Simulation summary

Calculations on Ru at the Σ13 (510) symmetric tilt grain boundary about [001] in fcc Cu (0.98 nm² per solute atom) with DFT (PBEsol) (remark: the same calculation in r2SCAN missed its lab check) yield a minimum segregation energy over all sites, relative to a substitutional site in bulk Cu (negative if bound) of -0.18 eV.